Calculated properties

Y3Sc3Ta2O14 (C2), same cell size and shape as Y3Lu3Ta2O14 | HSE06 | calculated smallest direct gap 5.184 eV
ordered Hf0.5Zr0.25Ti0.25O2 (P-42m), (001) biaxial strain, ε = -1% | r2SCAN | calculated smallest direct gap 3.905 eV
C10H10Cl4N2Pt (C2/m), under 3 GPa pressure | r2SCAN+D3(BJ) | calculated smallest direct gap 1.145 eV
FeGa3 (P42/mnm), under uniaxial strain of +0.75% in the [100] direction | HSE06 | calculated smallest direct gap 1.556 eV | energy relative to the unstrained cell 0.430 meV/atom | uniaxial stress, positive in tension 1.391 GPa